OH-terminated amorphous Al2O3 (7.2 OH nm⁻²), reaction O-H* + MoOCl4 → O-MoOCl3* + HCl at a full inhibitor layer of butylphosphonic acid (bound by BuPO3H2 + OH* → PC4H10O3* + H2O; 5.4 per nm²), 1.11 nm² cell, gas at 10 Pa
functional: transition-state theory on HSE06-D3(BJ)//r2SCAN+rVV10
remark: not checked against measurements; from a constrained structure, not a true saddle; one patch of a glass that a learned potential made; the reference layer relaxed to a lower form; the slab has a lower form; with estimated vibrations
log10 k_fwd (k_fwd in s⁻¹, adsorbed reactant) at 400 °C: -56.4

NH2/OH/NH-terminated amorphous Si2N2O (1.7, 3.4 and 3.4 groups/nm², respectively), reaction N-H* + HfCp(NMe2)3 → N-Hf(C5H5)(NMe2)2* + HNMe2 (HfCp(NMe2)3 = (cyclopentadienyl)tris(dimethylamido)hafnium), 1.18 nm² cell, gas at 10 Pa
functional: transition-state theory on ωB97M-V//r2SCAN+rVV10
remark: r2SCAN+rVV10 missed its lab check on sticking probabilities; a lower path may exist; its edge-sharing tetrahedra may be unusually reactive; one patch of a glass that a learned potential made; the slab has a lower form; with estimated vibrations
log10 k_fwd (k_fwd in s⁻¹, adsorbed reactant) at 250 °C: 7.1

bare Cu(111), reaction RuO4 → RuO4* (between the inhibitors) at a full inhibitor layer of benzotriazole (bound by benzotriazole → C6H4N3* + ½ H2; 4.7 per nm²), 1.48 nm² cell, gas at 10 Pa
functional: transition-state theory on optB88-vdW//r2SCAN+rVV10
remark: not checked against measurements; from a constrained structure, not a true saddle; the adsorbed precursor is ionized, so this holds only at about one per cell; the inhibitors move aside, over an unknown barrier; the top may be a constrained point on the way into the layer; with estimated vibrations
log10 k_fwd (k_fwd in s⁻¹, adsorbed reactant) at 250 °C: -3.7

OH-terminated amorphous HfO2 (6.7 OH nm⁻²), reaction Hf(NEtMe)4 → HfC12H32N4(H)* (in which the surface's O-H bond parts, with what it took from the surface in brackets; Hf(NEtMe)4 = tetrakis(ethylmethylamido)hafnium) at a full inhibitor layer of acetylacetone (enol) (bound by Hacac + OH* → C5H7O2* + H2O; 3.3 per nm²), less one molecule per cell,, 1.19 nm² cell, gas at 10 Pa
functional: transition-state theory on rev-vdW-DF2//r2SCAN+rVV10
remark: not checked against measurements; crowded by its periodic images; one patch of a glass that a learned potential made; with estimated vibrations
log10 k_fwd (k_fwd in s⁻¹, adsorbed reactant) at 250 °C: -0.8

bare W(110), reaction HfCp2Cl2 → C10H9Cl2Hf* + H* (by C-H scission; HfCp2Cl2 = dichlorobis(cyclopentadienyl)hafnium) at a full inhibitor layer of acetylacetone (enol) (bound by Hacac → C5H7O2* + ½ H2; 2.7 per nm²), 1.48 nm² cell, gas at 10 Pa
functional: transition-state theory on optB88-vdW//r2SCAN+rVV10
remark: not checked against measurements; with estimated vibrations
log10 k_fwd (k_fwd in s⁻¹, adsorbed reactant) at 250 °C: -15.1

amorphous Si3N4 with 4.3×10¹⁴ cm⁻² NH2 and 4.3×10¹⁴ cm⁻² NH, reaction Ru(cymene)(chd) → Ru(cymene)* + chd (Ru(cymene)(chd) = (1,3-cyclohexadiene)(p-cymene)ruthenium), 1.16 nm² cell, gas at 10 Pa
functional: transition-state theory on rev-vdW-DF2//r2SCAN+rVV10
remark: this method missed its lab check on sticking probabilities; a lower path may exist; its edge-sharing tetrahedra may be unusually reactive; one patch of a glass that a learned potential made; the slab has a lower form; with estimated vibrations
log10 k_fwd (k_fwd in s⁻¹, adsorbed reactant) at 250 °C: -14.0

Mo(110) (clean surface), reaction [C2H5O]* + Hf(NMe2)4 → NMe2* + [C2H5O]Hf(NMe2)3 (Hf(NMe2)4 = tetrakis(dimethylamido)hafnium) at a full inhibitor layer of ethanol (bound by EtOH → C2H5O* + ½ H2; 5.9 per nm²), less one molecule per cell,, 1.54 nm² cell, gas at 10 Pa
functional: transition-state theory on rev-vdW-DF2//r2SCAN+rVV10
remark: not checked against measurements; from a constrained structure, not a true saddle; the reference layer relaxed to a lower form; the top may be a constrained point on the way into the layer; with estimated vibrations
log10 k_fwd (k_fwd in s⁻¹, adsorbed reactant) at 250 °C: -15.2

native oxide of tungsten, modeled as amorphous WO3 with 4.1 OH per nm², reaction O-H* + MoCp2H2 → O-MoH(C5H5)2* + H2 (MoCp2H2 = bis(cyclopentadienyl)dihydridomolybdenum), 1.46 nm² cell, gas at 10 Pa
functional: transition-state theory on optB88-vdW//r2SCAN+rVV10
remark: r2SCAN+rVV10 missed its lab check on sticking probabilities; an upper limit; from a constrained structure, not a true saddle; its electronic state is in doubt; one patch of a glass that a learned potential made; with estimated vibrations
log10 k_fwd (k_fwd in s⁻¹, adsorbed reactant) at 250 °C: -10.5